Computed values

gaseous Mo(CO)3(NH3) (name: amminetricarbonylmolybdenum) was studied in ωB97X-D3(BJ), where its largest C–Mo–N bond angle equals 168 deg. gaseous Mo(CO)5(N2) (name: pentacarbonyl(dinitrogen)molybdenum) was studied in ωB97X-D3(BJ), where its largest C–Mo–N bond angle equals 180 deg. gaseous Mo(CO)4(NMe3)⁻ (doublet, anion of: tetracarbonyl(trimethylamine)molybdenum) was studied in ωB97X-D3(BJ), where its largest C–Mo–N bond angle equals 176 deg.